[ωB97X-D3(BJ)] gaseous ZnCl⁻, singlet, anion of: zinc monochloride: Hirshfeld charge q(Zn) = -0.36 e, Hirshfeld charge q(Cl) = -0.64 e